Simulation summary

GaAs (space group F-43m), Sb on As's site at the Ga core of the 30° Shockley partial, Burgers vector 1/6⟨112⟩, line along ⟨110⟩, glide plane (111), core structure: glide set, with its core atoms paired along the line, one defect per 16.0 Å of line | DFT (r2SCAN) (remark: this method missed its lab check in Si) | dislocation binding energy of the defect with charge 0, positive if attractive: 0.25 eV
the reactant complex of the gas-phase protolysis RuF5 + CH3CH2OH → Ru(CH3CH2O)F4 + HF, quartet | PW6B95-D3(BJ)//ωB97X-D3(BJ) (remark: not checked against measurements) | relative enthalpy at 298 K (vs. separated reactants): -162.2 kJ mol⁻¹